Calculations on a hafnium interstitial in HfSi2 (hafnium disilicide) (space group Cmcm) with PBEsol (remark: not checked against measurements; its lowest form is Hf on Si's site plus Si interstitial) yield an effective energy of formation of the defect at 300 °C, stoichiometric crystal of 6.19 eV and a binding energy Eb (Hf on Si's site and Si interstitial, positive means attraction) of 0.60 eV.
Calculations on Cu_Al–V_Al defect complex in CuAl2 (copper dialuminide) (space group I4/mcm) with r²SCAN (remark: this method missed its lab check on diffusion in compounds) yield an effective energy of formation of the defect at 300 °C, stoichiometric crystal of 1.81 eV.